Simulation summary

According to r2SCAN+rVV10 shifted to the HSE06 gap, Sr₂SnSe₄ (space group P2₁/c, No. 14) has a refractive index at 589 nm for light polarized along a of 2.61, a refractive index for 589 nm light polarised parallel to the b-axis of 2.89 and a refractive index along c* at a wavelength of 589 nm of 2.98.

According to r2SCAN+rVV10, C₂₂H₁₆N₂O₈ (space group P-1, No. 2) has a 2p-projected electron count per C site in the occupied bands of 2.6, a normalized first moment of the occupied C 2p projected density of states about the VBM of -4.80 eV, a 1s-projected electron count per H site in the occupied bands of 0.6, a normalized first moment of the occupied H 1s projected density of states about the VBM of -6.06 eV, a 2p-projected electron count per O site in the occupied bands of 4.7 and a normalized first moment of the occupied O 2p projected density of states about the VBM of -2.85 eV.

At the r2SCAN+rVV10 level, NaCa₂BiCl₈ (space group P2/m, No. 10) shows an E_form of -2.15 eV/atom.

At the r2SCAN+rVV10 level, RbAg₂Zn₂Br₇ (space group R32, No. 155) shows a conduction-band effective mass of 0.39 m_0.

At the DFT-r2SCAN level, Y₂MnCu₃Ga₄ (space group P-4m2, No. 115) shows a volume per atom of 17.2 Å³/atom.

At the DFT-r2SCAN level, Rh₂PdSi (space group P4/mmm, No. 123) shows an ε″ (interband, 3 eV) of 12 and an ε″ (interband, 5 eV) of 6.6.

According to DFT-r2SCAN, Zr2PdZn2 (space group C2/m) has a 4d-projected electron count per Zr site in the occupied bands of 3.3, a zirconium 4d band centre (filled states only, Fermi level at zero) of -1.78 eV, a 4d-projected electron count per Pd site in the occupied bands of 9.3, a palladium 4d band centre (filled states only, Fermi level at zero) of -3.51 eV, a 3d-projected electron count per Zn site in the occupied bands of 9.9 and a zinc 3d band centre (filled states only, Fermi level at zero) of -7.34 eV.

At the r2SCAN+U level, InCrTeO₆ (space group P-31c, No. 163) shows a magnetic moment per atom of 0.00 μB per atom.

At the DFT-r2SCAN level, PdIn6 (space group P4/mmm) shows a calculated E_g of 0.00 eV.

According to r2SCAN shifted to the HSE06 gap + spin-orbit coupling, BiCuMgS₃ (space group P2₁/m, No. 11) has a long-wavelength limit of the optical refractive index n_∞ of 3.59, a high-frequency dielectric constant of 12.9, a n at 589 nm of 4.10, a static electronic birefringence of 0.727, a Δn at 589 nm of 1.610 and a direct absorption edge (α = 1 μm⁻¹) of 0.71 eV.

At the DFT-r2SCAN level, ordered Ge₀.₄₃₇₅Si₀.₅₆₂₅ (space group Pm, No. 6) shows an average QTAIM charge of Ge of -0.21 e and an average QTAIM charge of Si of 0.16 e.

According to DFT-r2SCAN, Y₂Co₃CuGe₄ (space group P-4m2, No. 115) has an average QTAIM charge of Y of 1.74 e, an average QTAIM charge of Co of -0.46 e, an average QTAIM charge of Cu of -0.25 e and an average QTAIM charge of Ge of -0.46 e.